ZrVCr4 (F-43m) was studied in HSE03, where its density of states within about 0.4 eV of the Fermi energy equals 0.520 states/eV per atom, its G_H equals 60.38 GPa, its VRH Young's modulus equals 166.6 GPa, its highest Gamma-point phonon wavenumber of the calculated cell equals 405.1 cm-1, its mixing energy relative to ZrCr2 and VCr2 in the Fd-3m structure equals 22.89 meV per atom and its Poisson's ratio ν_H in the Hill approximation equals 0.379. Within r2SCAN, TiO3 (R-3m) (remark: doubtful) is found to have a density of states within about 0.4 eV of the Fermi energy of 0.419 states/eV per atom and a maximum local spin moment of 0.719 Bohr magnetons. Within SCAN, Hf5S3Se5Te2 (P3m1) is found to have a density of states within about 0.4 eV of the Fermi energy of 0.201 states/eV per atom. V4WAl (P4/mmm) was studied in PBEsol, where its density of states within about 0.4 eV of the Fermi energy equals 0.959 states/eV per atom and its highest Gamma-point phonon wavenumber of the calculated cell equals 366.2 cm-1. Within r2SCAN, SnTaNbS4O2 (Cm) is found to have a density of states within about 0.4 eV of the Fermi energy of 0.245 states/eV per atom. Within LDA, Ti3AlN2 (P63/mmc) is found to have a density of states within about 0.4 eV of the Fermi energy of 0.464 states/eV per atom. Within PBEsol, CeY3Ag2 (P4/mmm) (remark: doubtful: the average over energy may be far from the value at the Fermi level itself, and can even change the other way) is found to have a density of states within about 0.4 eV of the Fermi energy of 1.767 states/eV per atom. Within SCAN, Y2C electride (R-3m) is found to have a density of states within about 0.4 eV of the Fermi energy of 0.694 states/eV per atom.